formula, system, theory, remark, result
Al_Si substitution in the Ru(0001)/amorphous SiO2/Ru(0001) sandwich containing 1.1 extra O per nm², "distance 2.6 Å to the electrode's outermost atomic plane, interface 1, bonds to 4 O, 10.5×10¹³ cm⁻²", DFT-HSE06, one site in one model; run without spin; a hybrid's energy for a metal is a doubtful reference; not checked against measurements, formation energy at the electrode's Fermi level (against fcc Al and Si) -0.43 eV
interstitial O in a stack of monoclinic HfO2(010) between Mo(110) electrodes with 5.6 more O per nm², "10.1 Å from the electrode's outer plane at interface 1, in the monoclinic HfO2, 9.4×10¹³ per cm²", DFT-r2SCAN, one site in one model; the defect moves or rebonds away from this site; includes a wider rearrangement of the stack; a lone defect's would differ; only one void was searched; not checked against measurements, "formation energy at the Fermi energy of the electrode, using the O2 molecule as the chemical potential reference -1.64 eV"
Mo vacancy in a stack of amorphous Al2O3 between Mo(110) electrodes with 6.2 more O per nm², "4.4 Å into the electrode, measured from interface 1, bonded to 14×Mo, 8.9×10¹³/cm²", LAK, one site in one model; not checked against measurements, formation energy at the electrode's Fermi level (against bcc Mo) 3.01 eV
V_O in TiN(001)/m-ZrO2(010)/TiN(001) with 5.5×10¹⁴ cm⁻² extra O, "4-fold Zr-coordinated site in m-ZrO2, 9.7 Å from the electrode's outermost plane at interface 2, 9.2×10¹³ cm⁻²", LAK, one site in one model; not checked against measurements, "formation energy at the Fermi energy of the electrode, using the O2 molecule as the chemical potential reference 6.35 eV; scavenging energy to move this site's O into the electrode (negative if favourable), on an inner site of the electrode's N, which is pushed towards the interface or into it 5.66 eV; energy change on transferring O from this site to a pre-existing N vacancy in the gate metal (negative if favorable) 1.62 eV; segregation energy of this site's O to the nearer interface (negative = segregation favored) 4.40 eV"
Al on Hf's site in a stack of monoclinic HfO2(001) between TaN(001) electrodes, "3.2 Å from the electrode's outer plane at interface 1, in the monoclinic HfO2, at a site bonded to 1 N + 6 O, 7.5×10¹³ per cm²", DFT-PBEsol, one site in one model; the defect moves or rebonds away from this site; includes another atom's leaving its site; not checked against measurements, ΔHf at the electrode Fermi level vs. fcc Al and hcp Hf 1.59 eV
oxygen vacancy defect in an amorphous Al2O3 capacitor with top and bottom TiN(001) electrodes and 5.2 more oxygen atoms per nm², "in the a-Al2O3 dielectric, 5.9 Å from the terminating plane of the electrode at interface 1, first shell of 3 Al, density per area 8.6×10¹³ cm⁻²", DFT-r2SCAN, one site in one model; includes a wider rearrangement of the stack; a lone defect's would differ; not checked against measurements, "formation energy at the Fermi energy of the electrode, using the O2 molecule as the chemical potential reference 5.41 eV; O scavenging energy, site to electrode interstitial (negative if favorable) 6.91 eV; energy change on transferring O from this site to a pre-existing N vacancy in the gate metal (negative if favorable) 0.55 eV; segregation energy of this site's O to the nearer interface (negative = segregation favored) 3.17 eV"
N vacancy in a stack of monoclinic HfO2(010) between TiN(001) electrodes with 7.5 more O per nm², "outermost electrode layer at interface 1, site coordinated by 5 Ti, 9.4×10¹³ cm⁻²", DFT-r2SCAN, one site in one model; the defect moves or rebonds away from this site; includes a wider rearrangement of the stack; not checked against measurements, "formation energy at the Fermi energy of the electrode, using the N2 molecule as the chemical potential reference -0.09 eV"
F on O's site in a stack of amorphous SiO2 between TiN(001) electrodes with 1.7 more O per nm², "in the a-SiO2 dielectric, 9.0 Å from the terminating plane of the electrode at interface 1, first shell of 2 Si, density per area 8.6×10¹³ cm⁻²", DFT-r2SCAN, one site in one model; the defect moves or rebonds away from this site; not checked against measurements, "ΔEf at the gate-electrode Fermi level, F2 and O2 molecules as references 1.87 eV"
O site occupied by N in a stack of amorphous HfO2 between two W(110) contacts with an extra 6.2 O per nm², "in the a-HfO2 dielectric, 9.4 Å from the terminating plane of the electrode at interface 1, first shell of 4 Hf, density per area 8.8×10¹³ cm⁻²", DFT-r2SCAN, one site in one model; includes a wider rearrangement of the stack; not checked against measurements, "ΔEf at the gate-electrode Fermi level, N2 and O2 molecules as references 2.69 eV"
O_i in an a-Ta2O5 stack with TiN(001) electrodes on both sides, "1.9 Å from the outermost atomic plane of the electrode at interface 1, 8.6×10¹³ cm⁻²", DFT-r2SCAN, one site in one model; the defect moves or rebonds away from this site; not checked against measurements, "formation energy at the Fermi energy of the electrode, using the O2 molecule as the chemical potential reference -3.39 eV"
substitutional Al_N in a TiN(111)/o-Hf0.5Zr0.5O2/TiN(111) stack, "outermost electrode layer at interface 1, site coordinated by 6 Ti, 6.3×10¹³ cm⁻²", LAK, one site in one model; the defect moves or rebonds away from this site; includes another atom's leaving its site; includes a wider rearrangement of the stack; far spins add noise; not checked against measurements, formation energy at the electrode's Fermi level (against fcc Al and N2 molecules) 6.06 eV
C vacancy in a stack of monoclinic HfO2(001) between TaC(001) electrodes, "4.4 Å into the electrode, measured from interface 1, bonded to 6×Ta, 7.5×10¹³/cm²", DFT-HSE06, one site in one model; not checked against measurements, formation energy at the electrode's Fermi level (against graphite) -0.04 eV
substitutional Al at the Hf site in an amorphous HfO2 stack between Ti3AlC(001) electrodes, "2.9 angstrom from the electrode's outer atomic plane at interface no. 1, bonding partners 1 Al and 5 O, 7.2×10¹³ per square centimetre", LAK, one site in one model; includes a wider rearrangement of the stack; far spins add noise; not checked against measurements, ΔHf at the electrode Fermi level vs. fcc Al and hcp Hf 1.28 eV
F on O's site in a stack of amorphous HfO2 and amorphous SiO2 between TiN(001) electrodes with 1.7 more O per nm², "distance 2.1 Å to the electrode's outermost atomic plane, interface 2 with amorphous SiO2, bonds to 1 Si + 1 Ti, 8.6×10¹³ cm⁻²", DFT-PBEsol, one site in one model; not checked against measurements, "ΔEf at the gate-electrode Fermi level, F2 and O2 molecules as references -0.23 eV"
Mo on Si's site in a stack of amorphous SiO2 between Mo(110) electrodes with 1.8 more O per nm², "in the a-SiO2 dielectric, 9.1 Å from the terminating plane of the electrode at interface 1, first shell of 4 O, density per area 8.9×10¹³ cm⁻²", DFT-HSE06, one site in one model; includes a wider rearrangement of the stack; a hybrid's energy for a metal is a doubtful reference; not checked against measurements, formation energy at the electrode's Fermi level (against bcc Mo and Si) 5.12 eV
N on O's site in a stack of amorphous Al2O3 between TaN(001) electrodes with 4.8 more O per nm², "2.1 angstrom from the electrode's outer atomic plane at interface no. 1, bonding partners 2 Al and 1 Ta, 8.0×10¹³ per square centimetre", DFT-HSE06, one site in one model; not checked against measurements, "ΔEf at the gate-electrode Fermi level, N2 and O2 molecules as references 3.18 eV"
extra N atom at an interstitial site in an Ru(0001)/a-Al2O3/Ru(0001) sandwich, "1.1 Å from the outermost atomic plane of the electrode at interface 1, 10.5×10¹³ cm⁻²", LAK, one site in one model; not checked against measurements, "formation energy at the Fermi energy of the electrode, using the N2 molecule as the chemical potential reference -0.79 eV"
interstitial O in a stack of orthorhombic Hf0.5Zr0.5O2 between W(001) electrodes with 6.0 more O per nm², "in the electrode's outer plane at interface 2, 7.5×10¹³ per cm²", DFT-r2SCAN, one site in one model; includes a wider rearrangement of the stack; not checked against measurements, "formation energy at the Fermi energy of the electrode, using the O2 molecule as the chemical potential reference -3.24 eV"
interstitial O in a stack of amorphous SiO2 between TaN(001) electrodes with 4.0 more O per nm², "3.3 Å inside the electrode from interface 1, 8.0×10¹³ per cm²", DFT-r2SCAN, one site in one model; not checked against measurements, "formation energy at the Fermi energy of the electrode, using the O2 molecule as the chemical potential reference -1.42 eV"
an O vacancy in a stack of amorphous Al2O3 between W(110) electrodes with 6.2 more O per nm², "3.6 Å from the electrode's outer plane at interface 2, in the amorphous Al2O3, at a site bonded to 3 Al, 8.8×10¹³ per cm²", DFT-r2SCAN, one site in one model; only metastable here; not checked against measurements, "formation energy at the Fermi energy of the electrode, using the O2 molecule as the chemical potential reference 6.91 eV; O scavenging energy, site to electrode interstitial (negative if favorable) 7.29 eV; segregation energy of this site's O to the nearer interface (negative = segregation favored) 2.81 eV"